First-principles data

We ran MACE-MPA-0 (machine-learned potential) on CoAg3Ti2Al2 (C222) (remark: doubtful: the cell and its end members may not have kept one structure) and found that its formation energy referenced to the C222 phases of CoAg3Al4 and CoAg3Ti4 is -71.08 meV per atom.